Simulation summary

Task: estimate the r2SCAN+rVV10 result for Sn2GeBr6 [P-3m1].
Answer: electron effective mass m* 0.52 m₀

Task: estimate the r²SCAN result for Tl₂PtNp₃O₁₂ [R3̄m, #166].
Answer: electron effective mass m* 2.30 m₀

Task: estimate the r2SCAN+rVV10 result for C₅H₃BrN₂S [P2₁/c, #14].
Answer: electron effective mass m* 3.60 m₀

Task: estimate the r2SCAN+rVV10 result for NHS₇ [Pnma, #62].
Answer: electron effective mass m* 1.80 m₀

Q: What does r²SCAN give for Hf2Pt2AlBi [I-42d]?
A: The electron effective mass m* is 0.69 m₀.

Q: What does r²SCAN give for CaSc₂HfS₆ [R3, #146]?
A: The electron effective mass m* is 2.60 m₀.

Q: What does r2SCAN+rVV10 give for Rb₃Nd₂TbS₆ [C2/m, #12]?
A: The electron effective mass m* is 0.56 m₀.

Task: estimate the r2SCAN+rVV10 result for Rb3Tl3HgCl8 [R-3m].
Answer: electron effective mass m* 1.40 m₀

Task: estimate the r²SCAN result for Hf₂ZrPd₄Sb₄ [I4̄2m, #121].
Answer: electron effective mass m* 0.87 m₀

Q: What does r²SCAN give for SiS₂ [Pna2₁, #33]?
A: The electron effective mass m* is 1.10 m₀.

Task: estimate the r2SCAN+rVV10 result for K2CrNp2S6 [C2/m].
Answer: electron effective mass m* 3.40 m₀

Task: estimate the r²SCAN result for TaTeO₅ [P1, #1].
Answer: electron effective mass m* 1.10 m₀

Q: What does r²SCAN give for Pa₂MoO₆ [I4/mmm, #139]?
A: The electron effective mass m* is 1.40 m₀.

Q: What does r2SCAN+rVV10 give for Li3La2NpSe6 [C2/m]?
A: The electron effective mass m* is 0.51 m₀.

Q: What does r2SCAN+rVV10 give for KCaI₂Br [P2₁/m, #11]?
A: The electron effective mass m* is 0.77 m₀.

Task: estimate the r2SCAN+U result for LaMgMnSnO₆ [Pc, #7].
Answer: electron effective mass m* 2.50 m₀

Q: What does r²SCAN give for AlNbO₄ [F4̄3m, #216]?
A: The electron effective mass m* is 2.70 m₀.

Q: What does r2SCAN+U+rVV10 give for InTiVBr₆ [C2, #5]?
A: The electron effective mass m* is 7.50 m₀.

Task: estimate the r²SCAN result for Ba₂Ag₈S₇ [Pmn2₁, #31].
Answer: electron effective mass m* 0.49 m₀

Task: estimate the r2SCAN+rVV10 result for Cs₃NbPoS₃ [R3m, #160].
Answer: electron effective mass m* 1.40 m₀

Task: estimate the r²SCAN result for KAuF₆ [R3̄m, #166].
Answer: electron effective mass m* 3.70 m₀

Task: estimate the r2SCAN+rVV10 result for IF₃ [Pnma, #62].
Answer: electron effective mass m* 1.20 m₀

Task: estimate the r2SCAN+rVV10 result for Cs₃LaY₂S₆ [C2/m, #12].
Answer: electron effective mass m* 0.53 m₀

Q: What does r2SCAN+rVV10 give for C₁₂H₁₂AgN₃O₃S [P1̄, #2]?
A: The electron effective mass m* is 6.50 m₀.